Computed values

According to scalar-relativistic r2SCAN, an isolated pair of neutral Ru and Pt atoms (lowest electronic state found, spin-unrestricted) has a net unpaired electron count at an internuclear distance of 1.1 Å of 2, a net unpaired electron count at an internuclear distance of 1.2 Å of 2, a net unpaired electron count at an internuclear distance of 1.3 Å of 2, a net unpaired electron count at an internuclear distance of 1.4 Å of 2, a net unpaired electron count at an internuclear distance of 1.5 Å of 2 and a net unpaired electron count at an internuclear distance of 1.6 Å of 2.
At the scalar-relativistic PBE0 level, an isolated neutral B–Ti atom pair (lowest electronic state found, spin-unrestricted) (remark: unlike r2SCAN's) shows a net unpaired electron count at an internuclear distance of 0.2 Å of 1.
At the scalar-relativistic r2SCAN level, an isolated neutral C–Pb atom pair (lowest electronic state found, spin-unrestricted) shows a net unpaired electron count at an internuclear distance of 0.5 Å of 0.00, a net unpaired electron count at an internuclear distance of 0.6 Å of 0.00, a net unpaired electron count at an internuclear distance of 0.7 Å of 0.00, a net unpaired electron count at an internuclear distance of 0.8 Å of 0.00, a net unpaired electron count at an internuclear distance of 0.9 Å of 0.00 and a net unpaired electron count at an internuclear distance of 1 Å of 0.00.
At the scalar-relativistic r2SCAN level, an isolated neutral Sn–La atom pair (lowest electronic state found, spin-unrestricted) shows a net unpaired electron count at an internuclear distance of 1 Å of 1, a net unpaired electron count at an internuclear distance of 1.1 Å of 1, a net unpaired electron count at an internuclear distance of 1.2 Å of 1, a net unpaired electron count at an internuclear distance of 1.3 Å of 1, a net unpaired electron count at an internuclear distance of 1.4 Å of 1 and a net unpaired electron count at an internuclear distance of 1.5 Å of 1.
At the scalar-relativistic CCSD(T) level, an isolated neutral P–Co atom pair (lowest electronic state found, spin-unrestricted) (remark: unlike r2SCAN's) shows a net unpaired electron count at an internuclear distance of 1.2 Å of 0.00 and a net unpaired electron count at an internuclear distance of 1.6 Å of 0.00.
At the scalar-relativistic r2SCAN level, an isolated neutral Ti–Sr atom pair (lowest electronic state found, spin-unrestricted) shows a net unpaired electron count at an internuclear distance of 0.25 Å of 0.00, a net unpaired electron count at an internuclear distance of 0.3 Å of 4, a net unpaired electron count at an internuclear distance of 0.35 Å of 2, a net unpaired electron count at an internuclear distance of 0.4 Å of 2, a net unpaired electron count at an internuclear distance of 0.45 Å of 2 and a net unpaired electron count at an internuclear distance of 0.5 Å of 2.
At the scalar-relativistic LDA level, an isolated neutral Mn–Ge atom pair (lowest electronic state found, spin-unrestricted) (remark: unlike r2SCAN's) shows a net unpaired electron count at an internuclear distance of 1.4 Å of 3.
At the scalar-relativistic MP2 level, an isolated neutral Tc–Pb atom pair (lowest electronic state found, spin-unrestricted) (remark: unlike r2SCAN's) shows a net unpaired electron count at an internuclear distance of 1.6 Å of 1.
At the scalar-relativistic Hartree-Fock level, an isolated neutral Si–Ti atom pair (lowest electronic state found, spin-unrestricted) (remark: unlike r2SCAN's) shows a net unpaired electron count at an internuclear distance of 0.3 Å of 4, a net unpaired electron count at an internuclear distance of 0.8 Å of 6, a net unpaired electron count at an internuclear distance of 0.9 Å of 6 and a net unpaired electron count at an internuclear distance of 2 Å of 0.00.
According to scalar-relativistic LDA, an isolated neutral Xe–Ba atom pair (lowest electronic state found, spin-unrestricted) (remark: unlike r2SCAN's) has a net unpaired electron count at an internuclear distance of 0.35 Å of 0.00.
At the scalar-relativistic Hartree-Fock level, an isolated neutral Pd–Ag atom pair (lowest electronic state found, spin-unrestricted) (remark: unlike r2SCAN's) shows a net unpaired electron count at an internuclear distance of 0.45 Å of 7, a net unpaired electron count at an internuclear distance of 0.5 Å of 7 and a net unpaired electron count at an internuclear distance of 1.2 Å of 3.
According to scalar-relativistic r2SCAN, an isolated neutral Sc–In atom pair (lowest electronic state found, spin-unrestricted) (remark: spin-contaminated, so the true ground state's may differ) has a net unpaired electron count at an internuclear distance of 2.4 Å of 2 and a net unpaired electron count at an internuclear distance of 2.6 Å of 2.